bare NiSi(010), in the setting Pnma, whose b is the shortest axis, surface Ni atom (bonded to 5 Si, and to C and Al of the adsorbate; 0.2 Å above the adsorbate-free surface's top heavy atom) beside intact adsorbed AlMe3, coverage 0.89 per nm² by r2SCAN on r2SCAN+rVV10 geometries (remark: the thin slab distorts; the surface is metastable, as it has a lower form; at best metastable, as a reacted form is lower) → ground-state QTAIM charge of Ni -0.24 e, Bader charge on Ni in the core-hole state, including the charge of the hole 0.10 e
pristine NiAl (110) facet, surface Ni atom (bonded to 6 Al and 4 Ni, and to Cl of the adsorbate; 0.2 Å below the adsorbate-free surface's top heavy atom; one of 2 alike) beside reacted SiMeCl3 (split into CH3Cl2Si (on Ni) and Cl (on Al and Ni)), surface concentration Γ = 1.08 nm⁻² by r2SCAN on r2SCAN+rVV10 geometries (remark: other products may be lower) → ground-state QTAIM charge of Ni -1.42 e, Bader charge on Ni in the core-hole state, including the charge of the hole -0.64 e